Computed values

compound; space group; theory; CIE 1976 lightness; CIE 1976 a* coordinate; colour coordinate b*; C*ab
Al6Mg2Rh; No. 164; r²SCAN; 83; 0.00; 0.00; 0.00
Co2HfIr; No. 123; r²SCAN; 80; -2; 2; 3
As3Ir4La2Sn; No. 115; r²SCAN; 72; 3; -1; 3
AsPrSe; No. 129; r²SCAN; 65; 19; 21; 28
ZrNi5Si2; Immm; r²SCAN; 80; 1; 11; 11
Bi3PtSr; No. 31; r²SCAN+rVV10; 76; 1; -1; 2
BaPt3Si; P4mm; r²SCAN; 78; -1; 3; 3
GeLa6Sb2Se3; No. 12; r²SCAN+rVV10; 62; -2; -2; 3